When cubic Ba6HfO8 in No. 225 is calculated with DFT-HSE06, the calculated Eg is 3.8 eV.

We ran r2SCAN+U on tetragonal MgNi2O4 in No. 91 and found that its calculated Eg is 0.7 eV.

We ran DFT-r2SCAN on tetragonal Zn11Pb in No. 141 and found that its calculated Eg is 0.0 eV.

When hexagonal LiBa2InTe3 in No. 186 is calculated with r2SCAN+rVV10, the calculated Eg is 1.6 eV.

We ran DFT-HSE06 on monoclinic Cs2GeSbS4I in No. 4 and found that its calculated Eg is 2.7 eV.

When orthorhombic IrV3O8 in No. 47 is calculated with r2SCAN+U, the calculated Eg is 0.0 eV.

When triclinic Nd2Zr3O9 in No. 2 is calculated with DFT-r2SCAN (remark: 4f levels left out), the calculated Eg is 4.1 eV.

We ran DFT-HSE06 on trigonal KZr2Ni2BiSb2 in No. 156 and found that its calculated Eg is 0.2 eV.